Calculated properties

dicobalt hexacarbonyl tert-butylacetylene adsorbed on bare α-Al2O3(0001) (not dissociated, surface concentration 0.73E14 cm-2) was studied in r2SCAN+rVV10 (remark: a bond of the surface opens), where its shortest adsorbate–surface Co–Al distance equals 2.68 Å, its shortest adsorbate–surface C–Al distance equals 2.16 Å, its shortest adsorbate–surface O–Al distance equals 1.95 Å, its shortest adsorbate–surface C–O distance equals 1.36 Å, its largest-magnitude change in Co-C bond length on adsorption (signed) equals 0.169 Å and its largest-magnitude change in C-O bond length on adsorption (signed) equals 0.102 Å.

Within rev-vdW-DF2, CoH(tmeda)Cl adsorbed on Al/Co-terminated CoAl(110) (tmeda: tetramethylethylenediamine) (remark: the program warned about an electronic state; some starts fell apart, so it may be short-lived) is found to have a shortest Co-Al distance (adsorbate Co, surface Al) of 2.42 Å, a shortest bond between an Co atom of the adsorbate and an Co atom of the surface of 2.44 Å, a shortest Cl-Co distance (adsorbate Cl, surface Co) of 2.33 Å, a shortest Cl-Al distance (adsorbate Cl, surface Al) of 2.71 Å, a shortest H-Co distance (adsorbate H, surface Co) of 1.58 Å and a longest intra-adsorbate Co-N bond length of 2.20 Å.